Calculated properties

compound	symmetry	case	functional	remark	conduction-band effective mass [m₀]
LaCuSTe	P21/c	-1.5% biaxial strain in the (010) plane	r2SCAN	-	0.38
Ge3N8SiZn4	P1, No. 1	-	r²SCAN+D3(BJ)	-	0.24
Ga3InSe4	P3m1, No. 156	-	r²SCAN+D3(BJ)	-	0.12
O6PbSrTi2	P4/mmm, No. 123	-	rSCAN	doubtful	0.66
Mg2SSe	P3m1, No. 156	under 4 GPa	PBE	-	0.24
LaO3Sc	P2/m, No. 10	-	r2SCAN	-	1.23
Ga5InP6	Cm, No. 8	-	PBE	-	0.09
GeO4Si	P21, No. 4	(001) biaxial strain, ε = +3%	PBE	-	0.56
GeMg2O6Sn	R3, No. 146	-	PBEsol	-	0.31
Al3As2Ga2P3	Cm, No. 8	(100) biaxial strain, ε = -1.5%	LDA	-	0.34
Hg2Mg5O7	R-3m, No. 166	-	optB88-vdW	-	0.28
O4SiSn	P21, No. 4	(010) in-plane biaxial strain of +1%, no out-of-plane cell relaxation	PBE	-	0.55
Pb5STe4	I4/mmm, No. 139	under 1.5 GPa	PBEsol	doubtful: the gap is so narrow that the bands may be inverted	0.15
cubic F6InKRb2	-	-	WC	-	0.58
PAsO4	Pnma	-2% biaxial strain in the (100) plane	GLLB-SC	-	1.27
AsSe3Tl3	R3m, No. 160	(10-10) biaxial strain, ε = -2%	WC	-	0.19
MgO2Zn	P3m1, No. 156	cell parameters taken from CdZnO2	PBEsol	-	0.21
scheelite O4SrW	I41/a, No. 88	+3.6% axial strain along [001] at fixed cross-section	mBJ	doubtful	4.12
YIn4N5	I4/m	+1.5% biaxial strain in the (001) plane	LDA	-	0.09
S3Sb2	-	two-dimensional (2D) nanosheet	PBEsol	-	0.20
AlBN2	Pmm2, No. 25	under 3 GPa	r²SCAN+D3(BJ)	-	0.46
TaN	I41md	+1% biaxial strain in the (001) plane	r2SCAN	-	0.50
O4SiTi	P2/c, No. 13	under 8 GPa	MS2	doubtful	2.31
GeSnTe2	P21/m, No. 11	-	LDA	doubtful: the gap is so narrow that the bands may be inverted	0.13
F2HK	I4/mcm, No. 140	uniaxial [100] strain of -0.75%	r2SCAN	-	0.57
Ga3NSe3	P-62m, No. 189	under 1.5 GPa	PBE+D3(BJ)	doubtful	0.22
Mg2ZnCdO4	P-4m2	+2% uniaxial strain along [110]	RPBE	-	0.25
Al3AsBi2Ga3Sb3	Cm, No. 8	-	LDA	-	0.02
GeZrSi2O8	I-4m2	-	PBEsol	-	0.38
Cs2Ca2Cl5Br	Cmmm	-	RPBE	-	0.75
GeO7SiY2	Cm, No. 8	uniaxial [001] strain of -1%	WC	-	0.47
BaPbHf2O6	Pmm2	-	r²SCAN+rVV10	-	0.88